With r2SCAN+rVV10, we obtain for the etch step (*Ge)2(*GeH)Ge(OH) + HBr(g) → (*Ge)2GeBr(OH) + *GeH2 (HBr breaking the Ge-Ge dimer bond) on (OH + H)/Ge(100)-(2×1) (one pair on each dimer, every OH on the same side of the row) (at the Ge whose 2.51 Å bond ruptures, initially bound to O at 1.80 Å and to Ge at 2.44, 2.45 and 2.51 Å, lateral cell area 1.28 nm²) (remark: this method missed its lab check on barriers; a higher saddle may lie on the way) a transition-state energy (relative to the separated reactants) of 0.63 eV and a reverse barrier of 1.50 eV.

Calculations on the vacancy–Al complex (V_Zn–Al_Zn) in zinc-blende ZnSe (No. 216) (charge -1, atom: Se with 3 Zn at 2.38 to 2.39 Å, 2.3 Å from the defect) with r²SCAN yield a Bader charge of Se (ground state) of -0.74 e and a change in the Bader charge of Se (from the perfect crystal) of 0.06 e.

With HSE, we obtain for substitutional P on the O site (P_O) in orthorhombic strontium bismuth tantalate (No. 36) (Wyckoff 8b site, 1-fold coordinated by Ta, mean neighbour distance 1.89 Å) (remark: an unsure finite-size correction; the host's gap is unsure; not checked against measurements) a transition level above valence band (+7/-1) of 3.23 eV and a transition level below conduction band (+7/-1) of 0.53 eV.

With r²SCAN, we obtain for an interstitial C atom (Cᵢ) in rhodium silicide (No. 62) (another low-energy site, C coordinated by 3 Si and 2 Rh, 1.43 Å from the closest ideal Rh lattice site) a vibrational energy ħω of C in the fixed host (lowest of three modes) of 61 meV, a vibrational energy ħω of C in the fixed host (middle of three modes) of 87 meV and a vibrational energy ħω of C in the fixed host (highest of three modes) of 96 meV.

With HISS, we obtain for In on Hf's site near the interface of amorphous HfO2 on amorphous InGa3Zn2O8 (0.4 Å into the amorphous HfO2 from interface 1, at a site bonded to 6 O) (remark: one site in one model; involves a charge at which the stack's own anions bond to each other; not converged with the cell's size; the same calculation in HSE06 missed its lab check) a transition level above valence band of amorphous InGa3Zn2O8 (+1/-1) of 2.29 eV.

With r2SCAN+rVV10, we obtain for the reaction W-O + NH3 → W-NH2 + H-O of one molecule with one W-O bond in amorphous-phase WO₃ (at the top of the barrier, for one 1.94 Å bond picked for a low TS, first shell of attacked W: 5 O, of leaving O: 2 W, angle at that O: 105°) (remark: a learned potential made the glass; other bonds change too; its cells are open ones, with large voids) an imaginary wavenumber with the rest of the glass held still of 533 cm-1, a distance from the attacked W to the leaving O of 3.04 Å, a distance from the attacked W to the molecule's N of 2.03 Å, a distance from the molecule's N to the transferred H of 1.37 Å and a distance from the leaving O to the transferred H of 1.14 Å.

With r2SCAN on HSE06 geometries, we obtain for the Zn–F complex (Zn_Sn–F_O) in rutile tin dioxide (charge 0, spin 1/2, about Cs symmetry, nucleus: O with 2 Sn at 2.14 to 2.16 Å and 1 Zn at 2.30 Å, with the most spin) a quadrupole coupling eQVzz/h of ¹⁷O of -11.5 MHz and a net spin on the atom (in its Voronoi cell) of 0.803 electrons.

With r²SCAN, we obtain for Pt impurity in iridium oxide (No. 136) (rich limits from the elemental reference phases or the onset of spontaneous vacancy formation, neglecting secondary compound phases) (remark: not checked against measurements; this route is in doubt) an equilibrium activation energy of diffusion as an interstitial, from its most stable site (Ir-rich) of 5.60 eV and an equilibrium activation energy of diffusion as an interstitial, from its most stable site (O-rich) of 8.45 eV.

Calculations on solid Al(C13H25N2)(Me)2 (C13H25N2 has SMILES CC(=CC(C)=NC(C)(C)C)[N-]C(C)(C)C) (molecular crystal, space group Fdd2, 2 formula units per primitive cell) with rev-vdW-DF2 yield a density of 1.076 g/cm³, a shortest lattice constant of 8.050 Å, a middle lattice constant of 17.591 Å and a longest lattice constant of 23.233 Å.

With HSE06 on r2SCAN geometries, we obtain for a Ga atom (bonded to 4 O at 1.80 to 1.86 Å) in gallium zinc oxide (amorphous, 2 Ga per 1 Zn) (melt-quench model no. 4, without defects) (remark: such values missed their lab check; a learned potential made the glass) a quadrupole coupling C_Q of ⁷¹Ga of -18.9 MHz.

Calculations on a C atom (bonded to H, 2 C and Co; one of 5 alike) of intact adsorbed CoCp(CO)2 on pristine GaAs (110) facet (surface concentration Γ = 0.74 nm⁻²) with HSE06 ΔSCF on r2SCAN+rVV10 geometries (remark: not checked against measurements; less sure, as electrons probably drifted into a level that the hole pulls down) yield a core-level C 1s binding-energy shift (relative to C bonded to H, 2 C and Co in gaseous CoCp(CO)2) of -0.30 eV.

Calculations on the band of the Si-O stretch of O bonded to Hf and Si (mixed with the Hf-O stretch of O bonded to Hf and Si; motion of the slab's own bonds; one mode per cell) at the reacting site after the step O-HfCl3* + glycol → O-HfCl2(OCH2CH2OH)* + HCl (earlier: HfCl4 binds at O-H and loses Cl as HCl) on hydroxylated (101) face of α-cristobalite SiO₂ with 4.9 OH nm⁻² present as single silanols (computational cell 1.6 nm² in area) with rev-vdW-DF2 (remark: such values missed their lab check in r2SCAN+rVV10; the product may have lower forms) yield a harmonic wavenumber of 997 cm-1.

Calculations on the reaction CH3CH2OH* → CH3CH2O* + H* on Rh(111) precovered with 9.9 F per nm² (1.01 nm² cell) with harmonic transition-state theory on r2SCAN+rVV10//rev-vdW-DF2 (remark: the same calculation in rev-vdW-DF2 missed its lab check on clean surfaces' barriers; the barrier may be too high, as the path starts above the reactants' lowest state; the slab's lower magnetic state isn't used) yield a log10 of the forward rate constant in s⁻¹ (200 °C) of -7.0, a log10 of the forward rate constant in s⁻¹ (300 °C) of -3.4, a log10 of the forward rate constant in s⁻¹ (400 °C) of -0.9, a log10 of the backward rate constant in s⁻¹ (300 °C, per site at unit coverages) of 2.4 and a log10 of the reaction probability per collision from the gas (300 °C, if the layer doesn't block it) of -5.3.

Calculations on the Zr–Y complex (Zr_Hf–Y_Hf) in ferroelectric orthorhombic hafnia (charge 0, spin 1/2, about C1 symmetry, nucleus: O with 2 Hf at 2.02 to 2.13 Å and 1 Y at 2.43 Å, 2.35 Å from the atom with the most spin) with HSE (remark: the electron may be partly the host's own) yield a principal ¹⁷O hyperfine value (smallest in size) of 16.0 MHz, a principal ¹⁷O hyperfine value (middle in size) of 17.2 MHz, a principal ¹⁷O hyperfine value (largest in size) of -157 MHz and a core-polarization part of the isotropic ¹⁷O hyperfine coupling of 49.8 MHz.

Calculations on the vacancy–P complex (V_Si–P_Si) in zircon-type hafnium silicate (charge 0, spin 1/2, about C1 symmetry, nucleus: O with 1 O at 1.31 Å and 2 Hf at 2.18 to 2.29 Å, 1.31 Å from the atom with the most spin) with HSE yield a net p spin on the atom (in its PAW sphere) of 0.207 electrons.

Calculations on the Si–B complex (Si_C–B_C) in carbon (No. 227) (charge 0, spin 1/2, about C3v symmetry, nucleus: C with 4 C at 1.53 to 1.55 Å, 4.2 Å from the atom with the most spin, mean of 3 alike) with r2SCAN on HSE06 geometries (remark: in a test radical the isotropic part was over 25% off the all-electron value) yield an isotropic ¹³C hyperfine coupling a of 6.07 MHz and an axial ¹³C hyperfine coupling b (A∥ = a + 2b) of 2.44 MHz.